{"formula": "ordered Hf0.5Zr0.5N", "sg": "P4/mmm, No. 123", "xc": "MACE-MPA-0 (machine-learned potential)", "isotropic shear modulus μ (Hill approximation) [GPa]": 124.4, "VRH-averaged elastic modulus E [GPa]": 322.9, "c11 [GPa]": 418.9, "c12 [GPa]": 224.9, "c13 [GPa]": 151.0, "c33 [GPa]": 507.8}